Crystal; Case; Theory; Remark; Core-level Rh 3d5/2 binding energy (from the Fermi level, calibrated to one measured line) [eV]; Core-level Rh 3d5/2 binding-energy shift (relative to the substrate's own line) [eV]
bare Rh(111) slab; "surface Rh atom (bonded to H and 9 Rh; 0.1 Å above the adsorbate-free surface's top heavy atom) beside intact adsorbed SiMe4, 1.01 nm⁻² coverage"; PBEsol ΔSCF on r²SCAN+rVV10 geometries; its lab check passed, but had no case like this; 306.85; -0.37